Computed values

DFT-PBE run on Si6C3SnGe2 (Cm) finished: density = 3.844 g/cm³, mean distance to the nearest neighbour = 2.066 Å, lattice constant a = 6.251 Å, lattice constant b = 10.83 Å, lattice constant c = 6.330 Å, β of the conventional cell = 109.2 °
HSE06@PBE run on ordered Mg0.75Zn0.25O (P3m1) finished: calculated smallest direct gap = 3.828 eV
PBE+D3 run on Te5Se (P2), (100) surface plane, film 5.8 angstroms in thickness finished: electron affinity = 4.78 eV
r2SCAN+D4 run on Li3Al2GaO6 (C2/m), (010) surface plane, film 4.3 angstroms in thickness finished: ionization potential = 5.64 eV
PET-MAD-S 1.6 (machine-learned potential) run on ordered BaSe1.5S0.5 (P1) finished: shear modulus (Hill average) = 12.26 GPa, Young's modulus (Hill average) = 32.69 GPa, highest zone-centre vibration of the computed cell = 363.8 cm⁻¹, energy of mixing from BaS2 and BaSe2 in the C2/c structure = 11.34 meV/atom, Poisson's ratio (Hill average) = 0.333, longitudinal speed of sound in a polycrystal = 3.266 km/s
MACE-MPA-0 (machine-learned potential) run on CoNiSi4 (Pmmn), neutral Co-site vacancy, 24-atom cell, chemical potentials of the pure elements finished: defect formation energy = 2.77 eV
DFT-PBE run on WSeTe, neutral Se-on-Te antisite in a sheet, supercell of 36 atoms finished: calculated widest gap near the Fermi level = 1.445 eV, calculated gap between filled and empty levels = 1.445 eV
DFT-PBEsol run on ilmenite-type magnesium titanate, (0001) surface plane, film 18.5 angstroms in thickness finished: ionization potential = 5.94 eV
Stillinger-Weber (force field) run on Cd6SeS2Te3 (P31m) finished: volume = 29.7 Å³ per atom
RPBE+D3 run on rubidium auride (Pm-3m), Zn-for-Au substitution, substituted fraction x = 1/16 finished: calculated widest gap near the Fermi level = 0.359 eV, calculated gap between filled and empty levels = 0.000 eV
DFT-r2SCAN run on NaAg3Ge2S6 (P1) finished: energy of formation = -0.47 eV per atom
HSE06@PBE run on BiSbTe3 (P21/m), atomically thin sheet, 2-layer finished: calculated band gap = 0.70 eV
HSE06@PBE run on corundum-type indium oxide, (0001) surface plane, film 4.8 angstroms in thickness finished: calculated smallest direct gap = 2.689 eV [measured: bulk In2O3 (bixbyite, Ia-3): band gap 2.9 eV (direct)]
DFT-PBEsol run on PdNiGe (P4/nmm) finished: lattice constant a = 3.582 Å, lattice constant c = 6.209 Å, density = 9.911 g/cm³, mean distance to the nearest neighbour = 2.385 Å, shortest distance between two atoms = 2.353 Å [measured: a = 3.595, c = 6.272 Å (PbFCl type, X-ray diffraction), density 9.74 g/cm³ (PbFCl type, X-ray density, X-ray diffraction)]
DFT-PBEsol run on ZrAg (R-3m), neutral Ag-on-Zr antisite, supercell of 32 atoms finished: density of states within about 0.4 eV of the Fermi level = 0.860 states/eV per atom
DFT (LDA) run on ordered Hf0.75Zr0.25N (Imm2), Bi-for-Hf substitution (site 2 of 2), with 16.7% bismuth finished: lattice constant a = 3.163 Å, lattice constant b = 10.92 Å, lattice constant c = 5.476 Å, mean distance from the doped site to its 6 nearest neighbours = 2.429 Å, change in volume per atom = 5.074 %